First-principles data

| compound | symmetry | functional | remark | E_f [eV atom⁻¹] |
|---|---|---|---|---|
| ScInO₃ | Pmn2₁, #31 | TPSS | doubtful: it includes the strain energy of another functional's geometry | -2.44 |